unsupported 8-cation-layer (101) slab cleaved from ferroelectric o-Hf0.5Zr0.5O2 (Pca21), 4 H2O adsorbed per side and 1 H⁺ moved to the negative side from the positive side for every 37 Å², alternately stacked Hf and Zr planes, polar direction parallel to c
functional: one-shot HSE06 on r2SCAN+rVV10 orbitals and geometries
remark: not checked against measurements; some molecules are loosely bound and turn easily; sensitive to the arrangement of H; the k-mesh can miss a band edge
ionization energy I at the face with positive polarization charge: 6.80 eV
IP on the negative side of the polarization: 5.46 eV

unsupported 6-cation-layer (010) slab cleaved from ferroelectric o-HfO2 (Pca21), c as the polar axis, uptake of 2 HF per surface in a 26 Å² cell
functional: r2SCAN+rVV10
remark: not checked against measurements; sensitive to the arrangement of H; the k-mesh can miss a band edge
average ionization potential of the two surfaces: 7.92 eV
mean electron affinity of the two faces: 2.85 eV
calculated bandgap energy (counting any surface states): 5.07 eV

a free-standing (101) film of 5 cation layers cut from monoclinic (P21/c) ZrO2, bare
functional: r2SCAN+rVV10
remark: the same calculation in HSE06 missed its lab check; the k-mesh can miss a band edge
ionization energy (IE) from the bulk VBM to the mean vacuum level of the two faces: 6.46 eV